V_O+NH near the interface of amorphous HfO2 on amorphous SiO2, in the amorphous SiO2, 5.5 Å away from interface 1 | r²SCAN (remark: one site in one model; the same calculation in HSE06 missed its lab check) | Fermi level above the amorphous HfO2 VBM at which charge states +1 and 0 have equal formation energy: 0.13 eV
an O vacancy near the interface of amorphous HfO2 on amorphous Al2O3, 0.1 Å into the amorphous Al2O3 from interface 1, at a site bonded to 1 Al + 2 Hf | TASK (remark: one site in one model; one charge is only metastable; the glass itself may hold the carrier; the defect moves or rebonds away from this site; a nearby site is lower; a lower state of another sort isn't counted; a lower structure may be missing; the same calculation in HSE06 missed its lab check) | Fermi level above the amorphous HfO2 VBM at which charge states +2 and +1 have equal formation energy: 5.95 eV